At the r²SCAN+U+rVV10 level, KCu2HfBr8 in P-1, #2 shows a convex hull distance ΔE_hull of 50 meV per atom, a density of 4.56 g/cm³ and a DFT+SOC formation energy of -1.157 eV/atom.